Calculated properties

When Co4ZnGa3 (P4/mmm) is calculated with DFT-PBEsol, the bulk modulus is 197 GPa.